When yttrium incorporated on the aluminum sublattice complexed with an oxygen vacancy (Y$_{Al}$–V$_{O}$) in α-aluminum oxide [R$\bar{3}$c, no. 167] (total spin moment of 0 μB in the +2 charge state and 1 μB in the +1 charge state, with a metastable structure in the +2 charge state) is calculated with DD-r²SCAN (remark: such barriers missed their lab check, and real ones can be far lower), the classical hole capture barrier at charge +1 from the configuration coordinate diagram is 1.49 eV and the Marcus barrier for valence-band hole capture by the +1 charge state is 1.39 eV. We ran G0W0@ωB97X-D3(BJ)//ωB97X-D3(BJ) on gaseous RhMe(CO)4 (name: tetracarbonyl(methyl)rhodium) (remark: not checked against measurements) and found that its electron binding energy of occupied level 1, numbered downward from the highest with degenerate levels taken together is 8.7 eV, its electron binding energy of occupied level 2, numbered downward from the highest with degenerate levels taken together is 10.3 eV, its electron binding energy of occupied level 3, numbered downward from the highest with degenerate levels taken together is 10.4 eV, its electron binding energy of occupied level 4, numbered downward from the highest with degenerate levels taken together is 13.8 eV, its electron binding energy of occupied level 5, numbered downward from the highest with degenerate levels taken together is 15.5 eV and its electron binding energy of occupied level 6, numbered downward from the highest with degenerate levels taken together is 16.0 eV.